- manganese disulfide (MnS$_{2}$) [P$\bar{3}$m1, trigonal], 600 K: r2SCAN+rVV10 median free path of the heat carriers 30 nm, median phonon group velocity (heat-carrying modes) 3.2 km/s, median relaxation time of heat-carrying phonons 7.4 ps
- Ca2Ga2O2Se3 [P-3m1]: r2SCAN+rVV10 centroid of the phonon DOS 224 cm⁻¹, Debye characteristic temperature from the first moment of the phonon spectrum 429 K, widest phononic band gap 355 cm⁻¹, vibrational zero-point energy 41.6 meV atom⁻¹, constant-volume specific heat capacity at 298 K 0.409 J/(g K)
- Ho$_{5}$Tl$_{3}$ [P6$_{3}$/mcm, hexagonal]: r2SCAN (remark: has imaginary modes; without LO-TO splitting) highest-frequency Γ mode without LO–TO splitting 137 cm⁻¹
- cadmium selenite (CdSeO$_{3}$) [Pnma, orthorhombic], 600 K: r2SCAN phonon frequency below which 50% of the heat is carried for a grain size of 100 nm 64 cm⁻¹, phonon frequency below which 90% of the heat is carried for a grain size of 100 nm 186 cm⁻¹